polar orthorhombic ZrO2 whose cation sites are 6.25% Y and 3.12% Ce, with 1.56% of the O sites vacant to compensate, stress-free, Zr29Y2CeO63 SQS supercell, one configuration by r2SCAN+rVV10 -> average transverse effective charge Z*T of Y 4.02 e, average transverse effective charge Z*T of Zr 5.36 e, average transverse effective charge Z*T of Ce 5.30 e, average transverse effective charge Z*T of O -2.68 e
yttrium and tantalum co-doped HfO2, monoclinic P21/c polymorph, 3.12% and 3.12% of cation sites respectively, stress-free, Hf30YTaO64 SQS supercell, one configuration by r2SCAN+rVV10 -> average transverse effective charge Z*T of Y 3.94 e, average transverse effective charge Z*T of Hf 5.14 e, average transverse effective charge Z*T of Ta 6.16 e, average transverse effective charge Z*T of O -2.57 e
polar orthorhombic (Pca21) ZrO2 with Y on 6.25% of the cation sites and Nb on 6.25% of the cation sites, stress-free, one quasi-random Zr28Y2Nb2O64 cell by r2SCAN+rVV10 -> average transverse effective charge Z*T of Y 4.04 e, average transverse effective charge Z*T of Zr 5.39 e, average transverse effective charge Z*T of Nb 6.26 e, average transverse effective charge Z*T of O -2.68 e
Y-substituted polar orthorhombic Hf0.5Zr0.5O2 with Y on 12.5% of cation sites and 3.12% of the O sites vacant to compensate it, (001) film, 0% biaxial strain, one Hf14Zr14Y4O62 SQS by r2SCAN+rVV10 -> average transverse effective charge Z*T of Y 3.95 e, average transverse effective charge Z*T of Hf 5.16 e, average transverse effective charge Z*T of Zr 5.27 e, average transverse effective charge Z*T of O -2.61 e
monoclinic (P21/c) Hf0.5Zr0.5O2 where Y and Ge occupy 6.25% and 3.12% of the cation sites and compensating vacancies occupy 1.56% of the O sites, stress-free, Zr15Hf14Y2GeO63 SQS supercell, one configuration by r2SCAN+rVV10 -> average transverse effective charge Z*T of Y 3.93 e, average transverse effective charge Z*T of Hf 5.13 e, average transverse effective charge Z*T of Zr 5.23 e, average transverse effective charge Z*T of Ge 3.99 e, average transverse effective charge Z*T of O -2.57 e
monoclinic (P21/c) Hf0.5Zr0.5O2 where Y and Ge occupy 12.5% and 6.25% of the cation sites and compensating vacancies occupy 3.12% of the O sites, stress-free, Hf13Zr13Y4Ge2O62 SQS supercell, one configuration by r2SCAN+rVV10 -> average transverse effective charge Z*T of Y 3.96 e, average transverse effective charge Z*T of Hf 5.08 e, average transverse effective charge Z*T of Zr 5.17 e, average transverse effective charge Z*T of Ge 4.19 e, average transverse effective charge Z*T of O -2.54 e
tetragonal polymorph of ZrO2 (P42/nmc) with 12.5% of its cation sites taken by Y and 6.25% by Mo, stress-free, Zr26Y4Mo2O64 SQS supercell, one configuration by r2SCAN+rVV10 (remark: the tetragonal cell is distorted, and is tetragonal only on average) -> average transverse effective charge Z*T of Y 4.02 e, average transverse effective charge Z*T of Zr 5.47 e, average transverse effective charge Z*T of Mo 5.96 e, average transverse effective charge Z*T of O -2.66 e
monoclinic (P21/c) HfO2 with Y on 12.5% of the cation sites and compensating vacancies on 3.12% of the O sites, with the dopants filling adjacent cation planes in turn, normal to the polar phase's a axis, relaxed lattice, Hf28Y4O62 simulation cell by r2SCAN+rVV10 -> average transverse effective charge Z*T of Y 3.86 e, average transverse effective charge Z*T of Hf 5.07 e, average transverse effective charge Z*T of O -2.54 e
tetragonal (P42/nmc) Hf0.5Zr0.5O2 with Y on 3.12% of the cation sites and H on 1.56% of the anion sites, stress-free, one quasi-random Zr16Hf15YO63H cell by r2SCAN+rVV10 -> average transverse effective charge Z*T of Y 3.88 e, average transverse effective charge Z*T of Hf 5.30 e, average transverse effective charge Z*T of Zr 5.40 e, average transverse effective charge Z*T of O -2.68 e, average transverse effective charge Z*T of H -0.95 e
tetragonal polymorph of HfO2 (P42/nmc) with 6.25% of its cation sites taken by Y and 6.25% by Nb, εxx = εyy = 0% referred to the polar phase's (001) plane, this phase's own lowest-energy orientation, one SQS realization, Hf28Y2Nb2O64 by r2SCAN+rVV10 (remark: the tetragonal cell is distorted, and is tetragonal only on average) -> average transverse effective charge Z*T of Y 3.99 e, average transverse effective charge Z*T of Hf 5.27 e, average transverse effective charge Z*T of Nb 6.03 e, average transverse effective charge Z*T of O -2.62 e
monoclinic (P21/c) ZrO2 with Y on 6.25% of the cation sites and compensating vacancies on 1.56% of the O sites, clamped to the polar phase's (001) plane at -2% biaxial strain, in its own lowest orientation, one quasi-random Zr30Y2O63 cell by r2SCAN+rVV10 -> average transverse effective charge Z*T of Y 3.94 e, average transverse effective charge Z*T of Zr 5.27 e, average transverse effective charge Z*T of O -2.64 e
P42/nmc-phase HfO2 with 6.25% Y and 6.25% Gd cation substitution, compensated by vacancies on 3.12% of the O sites, stress-free, Hf28Y2Gd2O62 SQS supercell, one configuration by r2SCAN+rVV10 (remark: the tetragonal cell is distorted, and is tetragonal only on average) -> average transverse effective charge Z*T of Y 3.95 e, average transverse effective charge Z*T of Hf 5.20 e, average transverse effective charge Z*T of Gd 4.01 e, average transverse effective charge Z*T of O -2.60 e
monoclinic (P21/c) Hf0.5Zr0.5O2 where Y and Ti occupy 6.25% and 3.12% of the cation sites and compensating vacancies occupy 1.56% of the O sites, stress-free, Zr15Hf14Y2TiO63 SQS supercell, one configuration by r2SCAN+rVV10 -> average transverse effective charge Z*T of Y 3.97 e, average transverse effective charge Z*T of Hf 5.15 e, average transverse effective charge Z*T of Zr 5.25 e, average transverse effective charge Z*T of Ti 4.66 e, average transverse effective charge Z*T of O -2.59 e
polar orthorhombic ZrO2 whose cation sites are 6.25% Y and 3.12% Si, with 1.56% of the O sites vacant to compensate, stress-free, Zr29Y2SiO63 SQS supercell, one configuration by r2SCAN+rVV10 -> average transverse effective charge Z*T of Y 4.03 e, average transverse effective charge Z*T of Zr 5.34 e, average transverse effective charge Z*T of Si 3.86 e, average transverse effective charge Z*T of O -2.65 e
polar orthorhombic (Pca21) ZrO2 with Y on 12.5% of the cation sites and compensating vacancies on 3.12% of the O sites, with the dopants filling adjacent cation planes in turn, normal to the polar phase's b axis, relaxed lattice, Zr28Y4O62 simulation cell by r2SCAN+rVV10 (remark: the polar phase is strongly distorted) -> average transverse effective charge Z*T of Y 4.02 e, average transverse effective charge Z*T of Zr 5.30 e, average transverse effective charge Z*T of O -2.65 e
tetragonal polymorph of ZrO2 (P42/nmc) with 6.25% of its cation sites taken by Y and 6.25% by Ta, εxx = εyy = 0% referred to the polar phase's (001) plane, this phase's own lowest-energy orientation, one SQS realization, Zr28Y2Ta2O64 by r2SCAN+rVV10 -> average transverse effective charge Z*T of Y 4.02 e, average transverse effective charge Z*T of Zr 5.43 e, average transverse effective charge Z*T of Ta 6.22 e, average transverse effective charge Z*T of O -2.70 e